First-principles data

HSE06 on r2SCAN geometries gives a Ga atom (bonded to 4 O; 3.10 Å from the defect) at an O vacancy (charge +2; the missing O was bonded to 1 In, 1 Ga and 1 Zn; nearest metals Zn at 2.0 Å, Ga at 2.3 Å, In at 2.5 Å, Ga at 3.1 Å and Ga at 3.3 Å) in amorphous InGaZnO4 (remark: such values missed their lab check; a learned potential made the glass; the sign means little, as η is near 1) a ⁷¹Ga QCC (C_Q) of 14.9 MHz.